First-principles data

| Formula | Space group | Functional | Calculated fundamental gap including spin–orbit effects [eV] |
|---|---|---|---|
| Ta5Ru3 | Cmmm, No. 65 | r²SCAN | 0.00 |